DFT results

HgIr2S4 in Fd-3m (at 600 K) was studied in DFT (r2SCAN), where its phonon thermal conductivity equals 3.2 W/m·K, its κL (isotopically pure) equals 3.2 W/m·K, its phonon thermal conductivity for a grain size of 100 nm equals 2.2 W/m·K, its lattice thermal diffusivity (D_lat) equals 1.5 mm²/s, its constant-volume heat capacity equals 2.09 MJ/(m³ K) and its mode-heat-capacity-weighted average anharmonic linewidth as a percentage of frequency equals 2.6. Within DFT (r2SCAN), BaRuTeO6 in P312 (at a temperature of 300 K) is found to have a phonon thermal conductivity of 5.4 W/m·K, a κL (isotopically pure) of 5.4 W/m·K, a phonon thermal conductivity for a grain size of 100 nm of 4.0 W/m·K, a lattice thermal diffusivity (D_lat) of 2.6 mm²/s, a constant-volume heat capacity of 2.05 MJ/(m³ K) and a mode-heat-capacity-weighted average anharmonic linewidth as a percentage of frequency of 1.6. orthorhombic GeS2 in Fdd2 (at 600 K) was studied in r2SCAN+rVV10, where its phonon thermal conductivity equals 0.55 W/m·K, its κL (isotopically pure) equals 0.55 W/m·K, its phonon thermal conductivity for a grain size of 100 nm equals 0.52 W/m·K, its lattice thermal diffusivity (D_lat) equals 0.35 mm²/s, its constant-volume heat capacity equals 1.58 MJ/(m³ K) and its mode-heat-capacity-weighted average anharmonic linewidth as a percentage of frequency equals 6.4. LaAlIrO6 in P-31c (at a temperature of 300 K) was studied in DFT (r2SCAN), where its lattice contribution to the thermal conductivity parallel to a equals 5.1 W/m·K, its lattice contribution to the b-axis thermal conductivity equals 5.1 W/m·K and its lattice thermal conductivity κl in the c direction equals 4.2 W/m·K. trivanadium tetrasulfide in C2/m (at a temperature of 300 K) was studied in DFT (r2SCAN), where its lattice contribution to the thermal conductivity parallel to a equals 11 W/m·K, its lattice contribution to the b-axis thermal conductivity equals 13 W/m·K and its lattice thermal conductivity κl in the c direction equals 12 W/m·K. ordered Ba0.2Ca0.8Te in C2/m (at a temperature of 600 K) was studied in r2SCAN+rVV10, where its lattice contribution to the thermal conductivity parallel to a equals 1.9 W/m·K, its lattice contribution to the b-axis thermal conductivity equals 2.2 W/m·K and its lattice thermal conductivity κl in the c direction equals 1.9 W/m·K. Within DFT (r2SCAN), α-silver gallate (at a temperature of 600 K) is found to have a phonon thermal conductivity of 9.8 W/m·K, a κL (isotopically pure) of 9.9 W/m·K, a phonon thermal conductivity for a grain size of 100 nm of 7.6 W/m·K, a lattice thermal diffusivity (D_lat) of 3.0 mm²/s, a constant-volume heat capacity of 3.25 MJ/(m³ K) and a mode-heat-capacity-weighted average anharmonic linewidth as a percentage of frequency of 3.7. Ga2SeS2 in Imm2 (at a temperature of 300 K) was studied in DFT (r2SCAN), where its phonon thermal conductivity equals 11 W/m·K, its κL (isotopically pure) equals 11 W/m·K, its phonon thermal conductivity for a grain size of 100 nm equals 6.3 W/m·K, its lattice thermal diffusivity (D_lat) equals 6.5 mm²/s, its constant-volume heat capacity equals 1.64 MJ/(m³ K) and its mode-heat-capacity-weighted average anharmonic linewidth as a percentage of frequency equals 0.92. stannite-type CZGeS (at a temperature of 300 K) was studied in DFT (r2SCAN), where its phonon thermal conductivity equals 9.2 W/m·K, its κL (isotopically pure) equals 9.3 W/m·K, its phonon thermal conductivity for a grain size of 100 nm equals 3.8 W/m·K, its lattice thermal diffusivity (D_lat) equals 4.6 mm²/s, its constant-volume heat capacity equals 2.02 MJ/(m³ K) and its mode-heat-capacity-weighted average anharmonic linewidth as a percentage of frequency equals 2.4. Within r2SCAN+rVV10, InSiS3 in C2/m (at 600 K) is found to have a phonon thermal conductivity of 1.4 W/m·K, a κL (isotopically pure) of 1.4 W/m·K, a phonon thermal conductivity for a grain size of 100 nm of 1.2 W/m·K, a lattice thermal diffusivity (D_lat) of 0.76 mm²/s, a constant-volume heat capacity of 1.82 MJ/(m³ K) and a mode-heat-capacity-weighted average anharmonic linewidth as a percentage of frequency of 5.8. Within DFT (r2SCAN), ruarsite (RuAsS) (at a temperature of 300 K) is found to have a phonon thermal conductivity of 32 W/m·K, a κL (isotopically pure) of 34 W/m·K, a phonon thermal conductivity for a grain size of 100 nm of 15 W/m·K, a lattice thermal diffusivity (D_lat) of 15 mm²/s, a constant-volume heat capacity of 2.22 MJ/(m³ K) and a mode-heat-capacity-weighted average anharmonic linewidth as a percentage of frequency of 0.30. Within DFT (r2SCAN), AlSiP in R3m (at a temperature of 300 K) is found to have a phonon thermal conductivity of 83 W/m·K, a κL (isotopically pure) of 84 W/m·K, a phonon thermal conductivity for a grain size of 100 nm of 29 W/m·K, a lattice thermal diffusivity (D_lat) of 51 mm²/s, a constant-volume heat capacity of 1.64 MJ/(m³ K) and a mode-heat-capacity-weighted average anharmonic linewidth as a percentage of frequency of 0.30.